| crystal | symmetry | method | wavenumber of the lowest-lying optical phonon at the Brillouin zone centre (negative if imaginary) [cm-1] | average ε∞ | zero-frequency electronic refractive index (directional average) |
|---|---|---|---|---|---|
| WMoO4 | Cm | PBE+D3(BJ) | 191.0 | 9.354 | 3.058 |